Task: estimate the PBEsol result for Ti$_2$ReOs (#225).
Answer: E$_{form}$ -0.55 eV per atom

Q: What does r²SCAN+rVV10 give for LiBiSe$_2$ (#166)?
A: The E$_{form}$ is -0.83 eV per atom.

Task: estimate the r2SCAN result for AlMoO$_4$ (#12).
Answer: E$_{form}$ -2.61 eV per atom

Task: estimate the rev-vdW-DF2 result for PdS$_2$Cl$_6$ (#2).
Answer: E$_{form}$ -0.43 eV per atom

Q: What does r2SCAN give for GdMnNi$_2$Cu$_2$ (#44)?
A: The E$_{form}$ is -0.21 eV per atom.

Q: What does PBEsol give for CaYSi4 (P6/mmm)?
A: The E$_{form}$ is -0.49 eV per atom.

Task: estimate the r²SCAN+rVV10 result for SnO (#159).
Answer: E$_{form}$ -1.34 eV per atom
In experiments on SnO (P4/nmm), the formation enthalpy is -280.7 kJ/mol (298 K).

Task: estimate the PBEsol result for SrCa4Se3 (I4mm).
Answer: E$_{form}$ -1.48 eV per atom

Task: estimate the r2SCAN result for Zr$_4$O$_7$(O$_2$) (#1).
Answer: E$_{form}$ -3.34 eV per atom

Q: What does r²SCAN+rVV10 give for InS (#186)?
A: The E$_{form}$ is -0.69 eV per atom.
In the lab, InS (Pnnm) shows a formation enthalpy of -33.6 kcal/mol (298 K, combustion calorimetry).

Q: What does HSE06+D3 give for BaTe$_3$O$_8$ (#84)?
A: The E$_{form}$ is -1.47 eV per atom.

Task: estimate the HSE06 result for CdBe$_3$Se$_4$ (#121).
Answer: E$_{form}$ -0.83 eV per atom

Task: estimate the r2SCAN result for ThMgAsN (#166).
Answer: E$_{form}$ -1.39 eV per atom

Task: estimate the r2SCAN result for K$_2$Si$_4$O$_9$ (#12).
Answer: E$_{form}$ -2.84 eV per atom
When K2Si4O9 (phase not stated) is measured, the formation enthalpy is -4315.8 kJ/mol (298 K).

Q: What does r²SCAN+rVV10 give for SnTe (#62)?
A: The E$_{form}$ is -0.28 eV per atom.
As measured, SnTe (Fm-3m) has a formation enthalpy of -60.7 kJ/mol (298 K).

Q: What does r2SCAN give for MgSb$_2$Se$_4$ (#62)?
A: The E$_{form}$ is -0.61 eV per atom.

Task: estimate the r2SCAN result for Zr$_5$Al$_2$AsN (#15).
Answer: E$_{form}$ -1.02 eV per atom

Task: estimate the r2SCAN result for AlIr$_2$O$_6$ (#136).
Answer: E$_{form}$ -1.58 eV per atom

Task: estimate the r²SCAN+rVV10 result for Cs4Pd (P-6m2).
Answer: E$_{form}$ 0.10 eV per atom

Task: estimate the r2SCAN result for HgVO$_3$ (#2).
Answer: E$_{form}$ -1.88 eV per atom

Task: estimate the r2SCAN result for BaLa$_2$CoS$_5$ (#140).
Answer: E$_{form}$ -2.08 eV per atom

Task: estimate the r²SCAN+rVV10 result for CsTaBr6 (R-3).
Answer: E$_{form}$ -1.36 eV per atom

Q: What does r2SCAN give for AgGa2Si2As5 (Cc)?
A: The E$_{form}$ is -0.19 eV per atom.

Task: estimate the HSE06 result for SrGe4O9 (P321).
Answer: E$_{form}$ -1.96 eV per atom

Task: estimate the r²SCAN+U result for CuMgF$_4$ (#12).
Answer: E$_{form}$ -2.86 eV per atom

Q: What does r2SCAN give for Cs$_6$GaO$_3$ (#71)?
A: The E$_{form}$ is -1.12 eV per atom.

Task: estimate the r2SCAN result for Sc$_5$Si$_2$S$_3$ (#65).
Answer: E$_{form}$ -1.62 eV per atom

Q: What does r2SCAN give for Ba$_9$La$_2$Ti$_{12}$O$_{36}$ (#8)?
A: The E$_{form}$ is -3.43 eV per atom.

Q: What does r²SCAN+rVV10 give for GeSiC$_2$ (#115)?
A: The E$_{form}$ is 0.01 eV per atom.

Task: estimate the r2SCAN result for ThLa2H6 (I4/mmm).
Answer: E$_{form}$ -0.70 eV per atom

Task: estimate the r2SCAN result for Y$_3$ON (#12).
Answer: E$_{form}$ -2.00 eV per atom

Task: estimate the r²SCAN+U result for Hf$_3$V$_4$O$_{16}$ (#2) (NM calculation).
Answer: E$_{form}$ -2.90 eV per atom